Ba2SrGe6 (Immm), K substituting for Sr, 1 in 4 by r²SCAN -> a-axis lattice constant 4.836 Å, unit-cell edge length b 7.013 Å, lattice constant c 16.37 Å, average of the 12 shortest interatomic distances from the doping site 3.523 Å, volume change per atom 0.861 %
TiSTe (R-3m) by r²SCAN+D3(BJ) -> a-axis lattice constant 3.580 Å, lattice constant c 38.08 Å, crystallographic density D_x 4.892 g/cc, average nearest-neighbor distance ⟨d_NN⟩ 2.526 Å, avg. interlayer spacing 6.346 Å
orthorhombic In3AlAs2Sb2 (No. 25) by r²SCAN -> a-axis lattice constant 4.392 Å, unit-cell edge length b 4.418 Å, lattice constant c 12.45 Å
trigonal MgYAu2Zn2 (No. 164), substitutional gallium impurity at the zinc site (Ga_Zn), on 1 of 12 sublattice sites by r²SCAN -> a-axis lattice constant 4.459 Å, lattice constant c 6.595 Å, average of the 10 shortest interatomic distances from the doping site 2.921 Å, volume change per atom 0.126 %
TaSe2 (P-6m2), Pt substituting for Ta (site 1 of 3), 1 in 16 by r²SCAN+D3(BJ) (remark: doubtful: the cells may differ in a second way, such as a distortion that only some of them made, so their differences needn't come from the stated change) -> a-axis lattice constant 3.444 Å, lattice constant c 25.74 Å, volume change per atom 0.018 %
monoclinic ZrSnSSe3 (No. 6) by HSE06+D3 -> a-axis lattice constant 9.017 Å, unit-cell edge length b 3.749 Å, lattice constant c 9.176 Å, crystallographic density D_x 5.131 g/cc, average nearest-neighbor distance ⟨d_NN⟩ 2.614 Å, lattice parameter β (conventional cell) 92.19 °
Mn2Ge (P63/mmc), Fe substituting for Ge, 1 in 12 by r²SCAN -> a-axis lattice constant 4.262 Å, lattice constant c 5.289 Å, average of the 11 shortest interatomic distances from the doping site 2.669 Å, volume change per atom 1.123 %
In4Ga4N7As (Pm) by r²SCAN -> a-axis lattice constant 6.016 Å, unit-cell edge length b 3.398 Å, lattice constant c 11.44 Å, lattice parameter β (conventional cell) 90.34 °
ZrSnS4 (Pmn21), Bi substituting for Sn, 1 in 4 by r²SCAN+rVV10 -> a-axis lattice constant 3.689 Å, unit-cell edge length b 6.478 Å, lattice constant c 11.81 Å, average of the 6 shortest interatomic distances from the doping site 2.692 Å, volume change per atom 1.099 %
IrZnIn2 (P63/mmc) by r²SCAN -> a-axis lattice constant 4.442 Å, lattice constant c 8.609 Å, crystallographic density D_x 11.00 g/cc, average nearest-neighbor distance ⟨d_NN⟩ 2.712 Å, smallest interatomic separation 2.565 Å
hexagonal Mg4IrPtAl2 (No. 187), substitutional calcium impurity at the magnesium site (Ca_Mg) (next to 3 Al, 3 Ir, 4 Mg and 1 Pt), on 1 of 16 sublattice sites by PBEsol -> a-axis lattice constant 4.353 Å, lattice constant c 8.647 Å, average of the 11 shortest interatomic distances from the doping site 3.019 Å, volume change per atom 1.770 %
Ruddlesden–Popper NaLaTiO4 by HSE06 -> a-axis lattice constant 3.749 Å, lattice constant c 13.10 Å [expt.: a = 3.76, c = 12.95 Å (tetragonal, X-ray diffraction)]
GeTiTe3, sheet by r²SCAN -> a-axis lattice constant 6.961 Å, distance between the outermost atomic planes 3.570 Å
orthorhombic V5PtC2 (No. 71) by r²SCAN -> a-axis lattice constant 3.037 Å, unit-cell edge length b 5.469 Å, lattice constant c 11.01 Å, crystallographic density D_x 8.608 g/cc, average nearest-neighbor distance ⟨d_NN⟩ 2.159 Å, avg. distance from V to its 2 NNs 2.090 Å
trigonal VSnS2Se2 (No. 164), substitutional chromium impurity at the vanadium site (Cr_V), on 1 of 4 sublattice sites by r²SCAN+rVV10 -> a-axis lattice constant 3.567 Å, lattice constant c 11.98 Å, average of the 6 shortest interatomic distances from the doping site 2.524 Å, volume change per atom 0.086 %
monoclinic ScBiSb2Te6 (No. 8) by r²SCAN+D3(BJ) -> a-axis lattice constant 7.382 Å, unit-cell edge length b 4.262 Å, lattice constant c 20.88 Å
TiCo3 (P63/mmc) by PBEsol -> a-axis lattice constant 5.029 Å, lattice constant c 8.205 Å, crystallographic density D_x 8.303 g/cc, average nearest-neighbor distance ⟨d_NN⟩ 2.479 Å, smallest interatomic separation 2.436 Å
orthorhombic Mg3MoN4 (No. 31) by r²SCAN -> a-axis lattice constant 6.723 Å, unit-cell edge length b 5.813 Å, lattice constant c 5.221 Å
orthorhombic ordered Ba0.5Sr0.5Ge (No. 26), substitutional potassium impurity at the barium site (K_Ba), on 1 of 8 sublattice sites by r²SCAN -> a-axis lattice constant 4.211 Å, unit-cell edge length b 6.338 Å, lattice constant c 9.202 Å, average of the 15 shortest interatomic distances from the doping site 3.784 Å, volume change per atom -0.224 %
orthorhombic BaCaZnP2 (No. 36) by HSE06 -> a-axis lattice constant 4.226 Å, unit-cell edge length b 16.86 Å, lattice constant c 7.006 Å, crystallographic density D_x 4.053 g/cc, average nearest-neighbor distance ⟨d_NN⟩ 2.713 Å, smallest interatomic separation 2.481 Å
monoclinic KTaO3 (No. 12), substitutional zirconium impurity at the tantalum site (Zr_Ta), on 1 of 6 sublattice sites by HSE06 -> a-axis lattice constant 10.81 Å, unit-cell edge length b 3.861 Å, lattice constant c 7.551 Å, average of the 6 shortest interatomic distances from the doping site 2.108 Å, volume change per atom 2.228 %
orthorhombic NbS2 (No. 63) by r²SCAN+D3(BJ) -> a-axis lattice constant 3.332 Å, unit-cell edge length b 5.773 Å, lattice constant c 11.95 Å, crystallographic density D_x 4.536 g/cc, average nearest-neighbor distance ⟨d_NN⟩ 2.471 Å, avg. distance from Nb to its 6 NNs 2.472 Å [expt.: NbS2 (phase not stated): density 4.4 g/cm³]
monoclinic CaGe3S4 (No. 6), substitutional aluminum impurity at the germanium site (Al_Ge) (site 1 of 3), doped with 8.33% aluminum by rVV10 -> a-axis lattice constant 4.062 Å, unit-cell edge length b 3.868 Å, lattice constant c 11.22 Å, average of the 6 shortest interatomic distances from the doping site 2.546 Å, volume change per atom -1.887 %
monoclinic Tl4ZrS4 (No. 12), substitutional phosphorus impurity at the sulfur site (P_S) (2-fold site), on 1 of 12 sublattice sites by r²SCAN+rVV10 -> a-axis lattice constant 13.92 Å, unit-cell edge length b 3.862 Å, lattice constant c 10.15 Å, average of the 2 shortest interatomic distances from the doping site 2.645 Å, volume change per atom -0.904 %